Compound & System & Method & Remark & Longitudinal surface stress along the 7.36 Å edge of the surface cell (negative if compressive) [N/m] & Surface stress σs perpendicular to the 7.36 Å cell vector (negative if compressive) [N/m] & Shear surface stress along the 7.36 Å cell edge (absolute value) [N/m] \\
\hline
slab model of the antipolar orthorhombic Pbca HfO2 (211) surface (free-standing, 5 cation layers) & 10.0 × 5.2 × 5.0 Å cell setting, +1.5% equibiaxial strain, adsorbate-free & r2SCAN+rVV10 & not checked against measurements; it may have no barrier to the lower form; only metastable & 3.48 & 3.73 & 0.00 \\